Compound & System & Theory & Remark & Mean energy of reaction for building up this coverage from zero [eV] \\
\hline
reconstructed clean β-Si$_3$N$_4$(0001) surface after adsorption of 0.7 HF molecules per nm² & reaction HF(g) → HF(surface, split or whole), 1.50 nm² supercell & rev-vdW-DF2//r²SCAN+rVV10 & not checked against measurements; its edge-sharing tetrahedra may be unusually reactive & -3.98 \\